First-principles data

Within DD-PBE0 on HSE06 geometries, the gallium-vacancy pair (GaAl–VO) in alpha-Al2O3 (space group R-3c) (charge +1, spin 1/2, about C1 symmetry, nucleus: Al with 5 O at 1.78 to 1.96 Å, 2.88 Å from the atom with the most spin) (remark: this charge is never the stable one) is found to have a quadrupole coupling constant C_Q(²⁷Al) of 5.66 MHz and a Voronoi spin population of the atom of 0.078 electrons.
Be on Al's site next to Mg on Al's site in wurtzite AlN (space group P63mc) (charge -1, spin 1/2, about Cs symmetry, nucleus: N with 3 Al at 1.84 to 1.87 Å and 1 Mg at 2.01 Å, 3.38 Å from the atom with the most spin, mean of 2 alike) was studied in HSE06 hybrid DFT, where its ¹⁴N principal hyperfine coupling constant (smallest in magnitude) equals 0.02 MHz, its principal component of A(¹⁴N) with the second-largest magnitude equals 0.02 MHz, its largest-magnitude principal value of the ¹⁴N hyperfine tensor equals 4.55 MHz and its core-polarization correction to the ¹⁴N Fermi-contact hyperfine coupling equals -1.40 MHz.
Interstitial Ar in rhombohedral Bi2Se3 (space group R-3m) was studied in r2SCAN+rVV10 with HSE06 band edges (remark: the carriers may be the host's own; a charge may not be stable; a lower state may be missing; a further charge may be stable; this method missed its lab check), where its minimum stable charge state equals 0.00 e.
Within HSE06 on r2SCAN geometries, an ordered alloy with Si on 1 of 32 Ge sites in Ge (space group Fd-3m) (neutral Ge31Si cell of symmetry I-43m, in tension along [111], other stresses relaxed) (remark: on a coarse k-mesh that may miss the band edges) is found to have an E_g at the highest stress reached in r2SCAN (highest filled to lowest empty state, 0 if the impurity supplies carriers) of 0.00 eV.
V at the Σ3 (112)[1-10] symmetric tilt grain boundary in fcc Cu (substituting on the most compressed Cu site, one solute atom per 0.63 nm²) was studied in r2SCAN meta-GGA (remark: this method missed its lab check), where its solute segregation energy, referenced to a substitutional site in bulk Cu (negative values favour segregation) equals 0.27 eV.
Within r2SCAN+rVV10, the band of the C-Si stretch of SiH2 bonded to C and Cl (mixed with the Si-C stretch of C bonded to four Si; one mode per cell) at the reacting site after the step SiH2Cl2(g) → SiH2Cl* + Cl* (at the two atoms of one dimer (bare Si and bare C)) on Si(001)-2×1 with all other surface sites capped by H (2.4 nm² cell) (remark: the product may have lower forms) is found to have a harmonic frequency of 779 cm⁻¹ and a harmonic wavenumber with deuterium substituted for hydrogen of 784 cm⁻¹.
Cleavage along a (111) plane doped with Mo at Rh sites in Rh (space group Fm-3m) (4.0 Mo per nm² or 1 per 4 primitive cells of the plane, neutral cell, cut between atomic planes 2.19 Å apart) was studied in RPBE on rescaled r2SCAN geometries (remark: not checked against measurements; may be of another magnetic state), where its rigid ΔW_sep per Mo atom (doped minus pure crystal) equals 0.62 eV, its σ_max of the rigid traction–separation curve (estimated at the r²SCAN peak position) equals 31.6 GPa and its relative change in peak traction compared with the pure crystal, estimated at the r2SCAN peak opening equals 6.1 %.
Within r2SCAN + T-matrix and Boltzmann transport, lanthanum incorporated on the beryllium sublattice (LaBe) in wurtzite BeO (space group P6_3mc) (charge +1, no free-carrier scattering, 1e20 defects/cm³, 300 K, relaxation-time approximation) (remark: this method missed its lab check on dopants that give free carriers; the defect's scattering is probably a little low) is found to have a phonon frequency at 50% cumulative lattice thermal conductivity of 10 THz and a MFP at the 50% point of the phonon thermal conductivity accumulation function of 30 nm.
Within LAK on r2SCAN geometries, an O atom (bonded to 1 Ga and 3 Zn at 1.85 to 2.23 Å) in a-Ga-Zn-O (cation ratio Ga:Zn = 1:5) (defect-free, quenched sample 4) (remark: such values missed their lab check; a learned potential made the glass) is found to have a ¹⁷O quadrupole coupling constant (C_Q) of 3.73 MHz.
A Ga atom (bonded to 6 O; 2.66 Å from the defect) at interstitial H (charge -1; as a hydroxyl; nearest metals Ga at 2.4 Å, Ga at 2.7 Å, In at 2.7 Å, Ga at 2.8 Å and In at 3.2 Å) in amorphous In-Ga oxide (In:Ga = 1:5) was studied in HSE06 on r2SCAN geometries (remark: such values missed their lab check; a learned potential made the glass; it may ionize in a larger cell; metals trap two of the electrons, and in HSE06 such forms are almost never as stable as charge +1), where its ⁷¹Ga quadrupolar coupling constant C_Q equals 31.2 MHz.
Rhodium incorporated on the zirconium sublattice (RhZr) in zircon-type ZrSiO4 was studied in G0W0@r2SCAN + r2SCAN relaxation energies (remark: less sure for a partly filled d or f shell; the host's gap may be too narrow; not converged with the cell's size; not checked against measurements), where its trap level E_t − E_v (-1/0) equals 2.18 eV.
Within RPBE on rescaled rev-vdW-DF2 geometries, Zr in place of one Co atom 4.3 Å below the Co/Si-terminated CoSi(100) surface (remark: the same calculation in rev-vdW-DF2 missed its lab check on pure metals; the clean slab may be magnetic) is found to have a formation energy of substitutional Zr on the Co site, referenced to solid Zr and ferromagnetic solid Co of 2.80 eV.
Within r2SCAN+rVV10, the etch step (*N)2SiF2 + HF(g) + H2O(g) → (*N)SiF3 + *NH + H2O(g) (HF breaking the Si-N back bond, with H2O as the proton's relay; once the site has reacted with 1 HF; the site also has a dative bond to *NH2) on Si3N4(0001) (β phase) covered by NH2 at 6.0 per nm² and NH at 6.0 per nm² (1.50 nm² cell) (remark: not checked against measurements) is found to have an energy change of reaction, separated reactants to products after desorption of -0.74 eV and an E(adsorbed products) − E(separated reactants) of -1.19 eV.
Within LAK on r2SCAN geometries, BN in the cubic F-43m structure with 1.56% of the N atoms replaced by Se (1.3×10²¹ cm⁻³) (periodic array of neutral dopants, at the undoped r2SCAN lattice, no spin-orbit coupling) (remark: the same calculation in HSE06 missed its lab check) is found to have a Fermi level relative to the valence band maximum of 5.716 eV, an electron optical mass of 0.433 m_e and a plasma energy E_p without background dielectric screening of 2.06 eV.
Within LAK on r2SCAN geometries, an O atom (bonded to 2 In, 1 Ga and 1 Zn; 2.47 Å from the defect) at interstitial H (charge +1; as a hydroxyl; nearest metals Ga at 2.4 Å, Ga at 2.6 Å, Ga at 2.6 Å, In at 2.6 Å and In at 2.9 Å) in amorphous phase of In-Ga-Zn-O with 3:2:1 cation stoichiometry (remark: such values missed their lab check; a learned potential made the glass) is found to have a ¹⁷O quadrupole coupling constant (C_Q) of 2.67 MHz.
Within r2SCAN meta-GGA, V migration by the interstitial mechanism in Ni2Si (space group Pnma) (axes b < a < c) is found to have a Q_B(V, TS) from Bader charge analysis of 0.95 e, a magnetic moment of V at the transition state of 0 Bohr magnetons, a defect relaxation volume in the saddle-point configuration of 22.9 Å³, a closest V-Ni contact in the saddle-point configuration of 2.13 Å and a closest V-Si contact in the saddle-point configuration of 2.23 Å.